At the DFT-PBEsol level, RbScP$_{2}$O$_{7}$ [R3m] shows an energy of formation of -2.69 eV per atom.

At the the Bethe-Salpeter equation (on r²SCAN's bands) level, Cd(OH)$_{2}$ [Fdd2] shows a binding energy of the lowest singlet exciton by the Bethe-Salpeter equation of 0.581 eV, a height of the first bright exciton above the lowest singlet of 0.000 meV, a total oscillator strength of the first bright exciton of 0.31 per nm³, a best-polarised oscillator strength of the first bright exciton of 0.9 per nm³ and a height of the lowest singlet exciton above the lowest triplet of 100.1 meV.

According to r²SCAN+rVV10, H2OF3 [P2] has an energy of formation of -1.12 eV per atom.

According to DFT-PBEsol, La9Sn3C2 [P-3m1] (remark: the magnetic order is undecided) has a net moment of 0.08 μB per atom.

At the DFT-r2SCAN level, Y2MgRu2 [Immm] (remark: the magnetic order is undecided) shows a net moment of 0.00 μB per atom.

According to DFT-r2SCAN, MoGaGe [Fdd2] has a net moment of 0.00 μB per atom.

At the r²SCAN, for the best-conducting or the mean polarisation level, LiCaSn4 [P4/mmm] shows an energy of the lowest plasmon for the best-conducting or the mean polarisation of 13.85 eV.

According to r²SCAN+rVV10, from the Fermi surface, Ti4Ag7Ga5 [P4/mmm] has a mean plasma frequency of 4.61 eV.

According to DD-r²SCANH with spin-orbit coupling, RbKTa$_{2}$O$_{6}$ [R3m] has an excess of the least direct gap over the band gap by DD-r2SCANH of 0.00 eV.

At the derived from perturbation theory for the dielectric response (r²SCAN) level, YSI [Pmmn] shows a difference between the two largest principal indices of 0.093.

At the r²SCAN+rVV10 level, ScPt$_{2}$Si [Cmcm] shows a volume of 15.7 Å³ per atom.

According to r²SCAN+rVV10, CaMg$_{2}$Bi$_{2}$ [P$\bar{3}$m1] has a static permittivity of 16.7.